First-principles data

V2Ir3Al in P4/mmm by rMS-RPBEl → computed band gap 0.00 eV
AlSiP3 in Pnma by HSEsol → computed band gap 0.80 eV
(10-11)-oriented Cu2Sb3 surface in R-3c, t_film = 11.2 Å by DFT-HSE06 → computed band gap 0.00 eV
(010)-oriented Ga2Zn6Mg surface in Immm, t_film = 14.9 Å by DFT-HSE06 → computed band gap 0.00 eV